formula & symmetry & system & theory & result \\
\hline
KInCl$_3$ & R3 & +1% equibiaxial strain in (0001) & DFT (r2SCAN) & energy relative to the unstrained cell 0.464 meV/atom; mean in-plane stress, positive in tension 0.226 GPa \\
LaInAl2N4 & I-4 & - & DFT (PBEsol) & energy of formation -0.98 eV per atom \\